Calculated properties

| compound | symmetry | system | functional | remark | result |
|---|---|---|---|---|---|
| tungsten (W) | Pm-3n | He at a vacancy trap site, the lowest of the inequivalent W sites, He next to 14 W, including the vacancy's formation, He taken from He gas | DFT (r2SCAN) | not checked against measurements | energy of solution ΔE_sol (ZPE not included) 5.56 eV; heat of solution with zero-point correction 5.64 eV |
| the aqueous cleavage of the Si-N bond of Si(OH)3-NHSiH3 (a cluster model of silicon nitride) by F⁻ | - | 2 further explicit waters, etchant at 1 mol/L, associative path | DLPNO-CCSD(T)/CBS//B3LYP-D4 plus ωB97M-V/SMD solvation | this method missed its lab check | reactant-complex free energy at 25 °C, referenced to the free reactants 1.7 kJ mol⁻¹; free energy of the Si–F bond-forming transition state TS1 relative to the isolated reactants at 25 °C 15.3 kJ mol⁻¹; relative Gibbs energy of intermediate 1 (adduct, 25 °C, separated reactants = 0) 9.8 kJ mol⁻¹; free energy of the hydrogen-transfer transition state TS2 with respect to the isolated reactants at 25 °C 51.5 kJ mol⁻¹; relative Gibbs energy of the adduct INT2 (25 °C, separated reactants as zero) 50.6 kJ mol⁻¹; G(INT3, adduct) − G(separated reactants) at 25 °C 35.9 kJ mol⁻¹ |
| reaction cyclo[CCCHCHCH]* → CHCHCCCH* on Co/Si-terminated CoSi(100) precovered with 16.2 Si per nm² | - | in-plane cell area 1.17 nm² | RPBE//rev-vdW-DF2 | the surface itself rearranges; the layer rearranges into a lower form than its reference; the barrier may be far too high, as the path may not begin at the reactant's lowest pose; the layer is metastable | activation energy (E_a) relative to the adsorbed reactant state 2.67 eV |
| amorphous In-Zn oxide (In:Zn = 2:1) | - | O atom (bonded to 3 In and 1 Zn; 3.86 Å from the defect) at interstitial H (charge -1; as H on metal; nearest metals In at 1.8 Å, In at 1.8 Å, In at 3.2 Å, In at 3.5 Å and In at 3.6 Å) | HSE06 on r2SCAN geometries | such values missed their lab check; a learned potential made the glass; usually not the lowest form at this charge; includes a lasting rearrangement of the glass | nuclear quadrupole coupling constant C_Q of ¹⁷O 2.10 MHz |
| vacant oxygen site near the boundary between amorphous SiO2 and the (-201) face of β-phase Ga2O3 | - | 3.8 Å into the β-Ga2O3 from interface 2, at a site bonded to 3 Ga, Fermi level at the VBM of β-Ga2O3, against O2 molecules | hybrid DFT (HSE06) | one site in one model; not checked against measurements | E_form(q = +2) -1.37 eV; E_form(q = +1) 1.69 eV; E_form(q = 0) 4.01 eV |
| beta-silicon nitride | - | magnesium atom occupying a silicon lattice site next to a carbon atom occupying a nitrogen lattice site, charge 0, spin 1/2, on the N site with 3 Si at a mean 1.73 Å, about C1 symmetry, nucleus: Si with 4 N at 1.63 to 1.99 Å, 2.9 Å from the atom with the most spin | hybrid DFT (HSE06) | - | spin-up minus spin-down electron count in the atom's Voronoi cell 0.020 electrons; s-projected spin magnetization within the atom's PAW sphere 0.004 electrons; l = 1 component of the spin population in the atom's PAW sphere 0.011 electrons; N_d↑ − N_d↓ in the atom's PAW sphere 0.001 electrons |
| In–As bond cleavage in In(OH)2(H2O)-AsH2 (a cluster model of InAs) by HF in aqueous solution | - | plus 4 explicit H2O, etchant conc. 1 M, route beginning with attachment of the incoming group to the metal | PBE0-D3(BJ)/SMD//B3LYP-D4 | this method missed its lab check; the metal has fewer neighbors than in many solids, so may react far more easily than its film; the metal may hold too few waters; ωB97M-V's barriers on metals are below measured ones | activation free energy at 25 °C (largest rise from the reactants or any earlier minimum, on or off the pathway) 98.9 kJ mol⁻¹; log10 of the Eyring rate constant per bond (s⁻¹) at 25 °C and 1 M etchant -4.5 |
| HCOO(ads) on PhEt/Ru(10-15) (PhEt coverage 1.8 nm⁻²) | - | 1.69 nm² cell, PhEt: ethylbenzene | optB88-vdW//rev-vdW-DF2 | the same calculation in rev-vdW-DF2 missed its lab check on clean surfaces; the clean surface's cell may differ in width | shift in adsorption energy vs. the clean surface (positive if weaker) -0.24 eV |